{"formula": "orthorhombic Ba₄Mg₂In₂SiGe₃", "sg": "#42", "xc": "revPBE+D3(BJ)", "remark": "doubtful: it includes the strain energy of another functional's geometry", "Ba₂MgInGe₂–Ba₂MgInSi₂ mixing energy (Pmm2 endmembers as reference) [meV/atom]": 0.919}